Computed values

Compound & Space group & System & Method & Remark & Result \\
\hline
NiGaF5 & Immm, orthorhombic & - & HLE17 & - & computed E_g 2.1 eV \\
Sn3Si3C4Ge2 & Cm & - & GGA-PBEsol & - & formation enthalpy 0.5 eV atom⁻¹ \\
MgCdZn4Se6 & P3m1, trigonal & [1-100] axis strained by -2.25%, remaining dimensions unchanged & GGA-PBEsol & - & electron band mass 0.10 m₀ \\
Y2CoCu & P4/mmm & - & SevenNet-l3i5 (machine-learned potential) & not the ground state & c44 5.94 GPa; Poisson's ratio from the Hill-averaged bulk and shear moduli 0.418; polycrystalline longitudinal elastic wave velocity v_l 4.024 km s⁻¹; transverse acoustic velocity v_T in polycrystalline form 1.514 km s⁻¹; Debye characteristic temperature from elastic data 188.2 K \\